Bi2MnF12 (P1); r²SCAN+U shifted to the HSE06 gap; photon energy at which the direct absorption coefficient reaches 1 μm⁻¹ 2.98 eV; computed optical absorption onset relative to E_g 0.09 eV; photon energy at which the direct absorption coefficient reaches 10 μm⁻¹ 3.03 eV; absorption coefficient at 589 nm from direct transitions 0.00 per μm; ideal PCE at 0.5 μm absorber thickness (direct transitions only) 4.6 %